Q: What does MACE-MPA-0 (machine-learned potential) give for a neutral vacant Ti site in Ti₂IrRh₉ (P4/mmm, no. 123) (48-atom host supercell, chemical potentials taken from the elemental phases)?
A: The E_f is 4.2 eV.

Q: What does r2SCAN+SOC give for Ge substituting for Si in BaAg₂SiSTe₃ (Cm, no. 8) (1 of 4 replaced) (remark: doubtful: it includes the strain energy of another functional's geometry)?
A: The substitution energy is 0.4 eV.

Task: estimate the rev-vdW-DF2 result for MgCN2 (I-42d).
Answer: calculated VBM–CBM gap 4.0 eV

Task: estimate the LDA result for Sc substituting for Ti in Ti₃Sn (Pm3̄m, no. 221) (16.7% Sc doping).
Answer: DOS within ~0.4 eV of E_F 1.408 states/eV per atom

Task: estimate the r2SCAN+D3(BJ) result for WV₃Se₈ (Cm, no. 8).
Answer: DOS within ~0.4 eV of E_F 0.267 states/eV per atom, spin polarization near E_F -0.46 % and maximum site-projected spin moment 1.133 μ_B

Q: What does r2SCAN give for ZrTiSn (P-62m)?
A: The formation energy per atom is -0.5 eV/atom.

Q: What does PBEsol give for a neutral vacant O site (next to 1 Al, 2 Ga and 1 Mg) in MgZnGa₂Al₂O₈ (Imm2, no. 44) (28-atom host supercell, chemical potentials taken from the elemental phases)?
A: The E_f is 5.6 eV.

Q: What does SevenNet-0+D3(BJ) (machine-learned potential) give for Li2TeCl6 (P-31m)?
A: The G_VRH is 8.50 GPa, the aggregate Young's modulus Y (VRH) is 21.59 GPa, the elastic stiffness c11 is 41.01 GPa, the elastic stiffness c12 is 13.77 GPa, the elastic stiffness c13 is 5.88 GPa and the elastic stiffness c33 is 19.50 GPa.

Task: estimate the r2SCAN result for Sc₂FeAg(1 1 0) surface (P4/mmm, no. 123) (8.8-Å-thick slab) (remark: doubtful).
Answer: specific surface energy 1.7 J/m²

Task: estimate the PBEsol+DMFT result for a neutral Pt-on-Co antisite in Fe5CoPt2 (I4/mmm) (32-atom cell).
Answer: long-time d-shell moment in the paramagnet (maximum over sites) 2.103 μ_B and maximum instantaneous local moment of a d shell 2.544 μ_B

Q: What does r2SCAN give for Hf substituting for Zr in ZrHg (P4/mmm, no. 123) (1 of 16 replaced)?
A: The substitution energy is 0.3 eV.

Q: What does LDA give for NbRhNi(1 0 0) surface (Amm2, no. 38) (13.5-Å-thick slab)?
A: The workfunction is 4.8 eV.